Calculated properties

We ran DFT-PBEsol on the ordered Sn0.25Si0.25Ge0.5 (1 0 0) surface (Pmn21, orthorhombic) (d_slab = 10.3 Å, hydrogen termination) and found that its film thickness t between the outermost non-hydrogen atom centers is 8.372 angstrom and its minimum pair distance r_min (H atoms omitted) is 2.385 angstrom.

When the (001) surface of C (Ia-3) (8.9 Å film, hydrogen-capped) is calculated with DFT-PBEsol, the film thickness t between the outermost non-hydrogen atom centers is 7.415 angstrom and the minimum pair distance r_min (H atoms omitted) is 1.451 angstrom.

When the 3C-silicon carbide (1 1 0) surface (d_slab = 7.7 Å, hydrogen termination) is calculated with DFT-PBE, the film thickness t between the outermost non-hydrogen atom centers is 6.160 angstrom and the minimum pair distance r_min (H atoms omitted) is 1.874 angstrom.

When the ordered Ge0.75Si0.25 (0 1 0) surface (Imm2, orthorhombic) (d_slab = 13.1 Å, hydrogen termination) is calculated with DFT (r2SCAN), the film thickness t between the outermost non-hydrogen atom centers is 10.55 angstrom and the minimum pair distance r_min (H atoms omitted) is 2.370 angstrom.

We ran DFT-PBEsol on the SnSi2Ge3 (1 0 0) surface (I-4m2, tetragonal) (d_slab = 8.1 Å, hydrogen termination) and found that its film thickness t between the outermost non-hydrogen atom centers is 6.214 angstrom and its minimum pair distance r_min (H atoms omitted) is 2.388 angstrom.

When the SnGeSi (0 1 0) surface (Cm, monoclinic) (d_slab = 8.3 Å, hydrogen termination) is calculated with DFT-PBEsol, the film thickness t between the outermost non-hydrogen atom centers is 6.341 angstrom and the minimum pair distance r_min (H atoms omitted) is 2.338 angstrom.

When the Sn2SiGe3 (0 1 0) surface (Cm, monoclinic) (d_slab = 4.2 Å, hydrogen termination) is calculated with DFT-PBEsol, the film thickness t between the outermost non-hydrogen atom centers is 2.498 angstrom and the minimum pair distance r_min (H atoms omitted) is 2.391 angstrom.

We ran DFT-PBEsol on the (110) surface of zinc-blende SiGe (F-43m) (9.8 Å film, hydrogen-capped) and found that its film thickness t between the outermost non-hydrogen atom centers is 7.804 angstrom and its minimum pair distance r_min (H atoms omitted) is 2.390 angstrom.

We ran DFT-PBE on the hexagonal diamond tin (0001) surface (d_slab = 11.6 Å, hydrogen termination) and found that its film thickness t between the outermost non-hydrogen atom centers is 8.543 angstrom and its minimum pair distance r_min (H atoms omitted) is 2.857 angstrom.

We ran DFT-PBEsol on the ordered Ge0.25Si0.75 (0 0 1) surface (P2/m, monoclinic) (d_slab = 20.1 Å, hydrogen termination) and found that its film thickness t between the outermost non-hydrogen atom centers is 17.79 angstrom and its minimum pair distance r_min (H atoms omitted) is 2.333 angstrom.

We ran DFT-PBE on the SnGe5 (1 0 0) surface (C2/m, monoclinic) (d_slab = 12.5 Å, hydrogen termination) and found that its film thickness t between the outermost non-hydrogen atom centers is 10.65 angstrom and its minimum pair distance r_min (H atoms omitted) is 2.472 angstrom.

When the (100) surface of Ge4Si (C2/m) (5.8 Å film, hydrogen-capped) is calculated with DFT-PBE, the film thickness t between the outermost non-hydrogen atom centers is 4.654 angstrom and the minimum pair distance r_min (H atoms omitted) is 2.359 angstrom.

We ran DFT (LDA) on the germanium (1 1 0) surface (I4/mmm, tetragonal) (d_slab = 12.2 Å, hydrogen termination) and found that its film thickness t between the outermost non-hydrogen atom centers is 11.06 angstrom and its minimum pair distance r_min (H atoms omitted) is 2.413 angstrom.

When the SnGeSi4 (1 0 0) surface (Imm2, orthorhombic) (d_slab = 4.0 Å, hydrogen termination) is calculated with DFT-PBE, the film thickness t between the outermost non-hydrogen atom centers is 2.204 angstrom and the minimum pair distance r_min (H atoms omitted) is 2.352 angstrom.

We ran DFT-PBE on the (10-11) surface of Ge2Sn (P-3m1) (10.5 Å film, hydrogen-capped) and found that its film thickness t between the outermost non-hydrogen atom centers is 8.287 angstrom and its minimum pair distance r_min (H atoms omitted) is 2.497 angstrom.

We ran DFT (r2SCAN) on the (11-20) surface of Si3Ge2Sn (P3m1) (6.0 Å film, hydrogen-capped) and found that its film thickness t between the outermost non-hydrogen atom centers is 4.258 angstrom and its minimum pair distance r_min (H atoms omitted) is 2.339 angstrom.